First-principles data

DFT (PBEsol) predicts that ZrAl (space group Cmcm) (remark: not checked against measurements) has a Schottky defect formation energy per formula unit (defects far apart) of 5.15 eV, an antisite pair formation energy (defects far apart) of 2.31 eV, a Zr Frenkel pair formation energy (defects far apart) of 6.40 eV and a Al Frenkel pair formation energy (defects far apart) of 4.69 eV.